With ωB97M-V//PBE0-D3(BJ), we obtain for the gas-phase reaction GeI4 + HF → GeFI3 + HI (remark: not checked against measurements; the barrier from the reactants' complex may be much higher) a single-step enthalpy of the transition state relative to separated reactants at 298 K of 122.3 kJ/mol, a one-step Gibbs activation energy at 298 K and 1 bar with respect to the free reactants of 160 kJ/mol, a one-step Gibbs activation energy at 500 K and 1 bar with respect to the free reactants of 187 kJ/mol and a one-step Gibbs activation energy at 700 K and 1 bar with respect to the free reactants of 213 kJ/mol.
With ωB97M-V//PBE0-D3(BJ), we obtain for the gas-phase reaction Ti(NEt2)4 → TiH(NEt2)3 + EtN=CHMe (remark: not checked against measurements) a one-step enthalpic barrier at 298 K of 178.3 kJ/mol, a single-step barrier height in Gibbs free energy at 298 K and 1 bar of 187 kJ/mol, a single-step barrier height in Gibbs free energy at 500 K and 1 bar of 190 kJ/mol and a single-step barrier height in Gibbs free energy at 700 K and 1 bar of 193 kJ/mol.
With ωB97M(2)//PBE0-D3(BJ), we obtain for the gas-phase reaction MoO2Br2 + H2 → MoO2HBr + HBr (remark: not checked against measurements) a single-step enthalpy of the transition state relative to separated reactants at 298 K of 154.7 kJ/mol.
With r2SCAN-D4//PBE0-D3(BJ), we obtain for the gas-phase reaction SiMe3(NEt2) + NH3 → SiMe2(NH2)(NEt2) + CH4 (remark: not checked against measurements; the barrier from the reactants' complex may be much higher) a single-step enthalpy of the transition state relative to separated reactants at 298 K of 202.5 kJ/mol.
Calculations on the gas-phase reaction SiMe3(nBu) → SiHMe3 + C4H8 (C4H8: 1-butene) with ωB97M-V//PBE0-D3(BJ) (remark: not checked against measurements) yield a one-step enthalpic barrier at 298 K of 358.1 kJ/mol, a single-step barrier height in Gibbs free energy at 298 K and 1 bar of 357 kJ/mol, a single-step barrier height in Gibbs free energy at 500 K and 1 bar of 356 kJ/mol and a single-step barrier height in Gibbs free energy at 700 K and 1 bar of 355 kJ/mol.
Calculations on the gas-phase protolysis TiCl4 + HI → TiCl3I + HCl with CCSD(T)//ωB97X-D3(BJ) (remark: the same calculation in ωB97M-V missed its lab check on activation energies; its basis overbinds saddles with such heavy atoms, so the barrier is probably too low) yield a Δ‡H at 298 K (singlet PES, referenced to separated reactants) of 64.6 kJ/mol.
With ωB97M-V//ωB97X-D3(BJ) (ωB97X-V for some structures), we obtain for the gas-phase reaction Ru(cymene) + Si(NH2)4 → RuH(NHSi(NH2)3)(cymene) (second reactant: a molecular model of an amino group; surface modeled: silicon nitride; cymene: p-cymene) (remark: not checked against measurements; another of the model's groups binds in the highest saddle, which may lie too low) an enthalpy of activation at 298 K (triplet pathway, from separated reactants) of 4.1 kJ/mol.
With PBE0-D3(BJ)//ωB97X-D3(BJ), we obtain for the gas-phase ligand exchange MoH2Cp2 + AlI3 → MoHCp2I + AlHI2 (remark: not checked against measurements; the saddle lies below the separated products) a Δ‡H at 298 K (singlet PES, referenced to separated reactants) of 9.8 kJ/mol.
Calculations on oxygen atom transfer between Ni(CO)3 and N2O to give NiO(CO)3 and N2 in the gas phase with ωB97M-V//ωB97X-D3(BJ) (remark: this method missed its lab check on activation energies; a far lower saddle may exist) yield an enthalpy of activation at 298 K (triplet pathway, from separated reactants) of 200.6 kJ/mol.
With rev-vdW-DF2//PBE0-D3(BJ), we obtain for the gas-phase reaction Al(dmap)(CH3)2 → Al(CH3N(CH3)CHCH(CH3)O)(CH3) + CH4 (dmap: 1-dimethylamino-2-propoxide) (remark: the same calculation in ωB97M-V missed its lab check on main-group barriers) an enthalpy barrier at 298 K for one step of 233.9 kJ/mol.
Calculations on the gas-phase reaction Co(EtCp)2 → Co + [CH3][CH2][C]1[CH][CH][CH]([CH]2[CH][CH][CH][C]2[CH2][CH3])[CH]1 with RPBE//PBE0-D3(BJ) (remark: the same calculation in ωB97M-V missed its lab check on main-group barriers; the saddle lies below the separated products; a ground state's spin is unsure; a bond opens before this saddle, over an unknown barrier; the products need a change of spin) yield an enthalpy barrier at 298 K for one step of 252.0 kJ/mol.
With PBE0-D3(BJ)//ωB97X-D3(BJ), we obtain for the silylation channel of the gas-phase Sn(CH3)4 + SiH4 reaction leading to Sn(SiH3)(CH3)3 + CH4 (remark: not checked against measurements) a Δ‡H at 298 K (singlet PES, referenced to separated reactants) of 246.2 kJ/mol.
With ωB97M-V//ωB97X-D3(BJ), we obtain for the gas-phase reaction SiCl3(CH2CH2CH3) + HOSiH2OSiH2OH → SiCl2(CH2CH2CH3)(OSiH2OSiH2OH) + HCl (path: proton relay through the neighboring OH; second reactant: a molecular model of a pair of neighbouring silanols; surface modeled: silica) (remark: not checked against measurements; the direct proton transfer may be lower; part of the path wasn't followed, so the barrier may be higher) a Δ‡H at 298 K (singlet PES, referenced to separated reactants) of 57.1 kJ/mol.
With CCSD(T)//ωB97X-D3(BJ), we obtain for the protolytic elimination of HCl from RhCl3 + N2H4 to form Rh(NH2NH)Cl2 in the gas phase (remark: the same calculation in ωB97M-V missed its lab check on activation energies; the saddle lies below the separated products; a ground state's spin is unsure; its basis overbinds saddles with such heavy atoms, so the barrier is probably too low) a Δ‡H at 298 K (singlet PES, referenced to separated reactants) of -157.2 kJ/mol.
Calculations on the gas-phase reaction SiCl4 + NH3 → SiCl3(NH2) + HCl with ωB97M-V//PBE0-D3(BJ) (remark: not checked against measurements; the barrier from the reactants' complex may be much higher) yield a single-step enthalpy of the transition state relative to separated reactants at 298 K of 71.8 kJ/mol, a one-step Gibbs activation energy at 298 K and 1 bar with respect to the free reactants of 113 kJ/mol, a one-step Gibbs activation energy at 500 K and 1 bar with respect to the free reactants of 142 kJ/mol and a one-step Gibbs activation energy at 700 K and 1 bar with respect to the free reactants of 171 kJ/mol.
With PW6B95-D3(BJ)//ωB97X-D3(BJ), we obtain for Pt(CH3)2 + H2O → PtH(CH3)2(OH) (gas phase, oxidative addition) (remark: the same calculation in ωB97M-V missed its lab check on activation energies) a Δ‡H at 298 K (singlet PES, referenced to separated reactants) of 78.1 kJ/mol.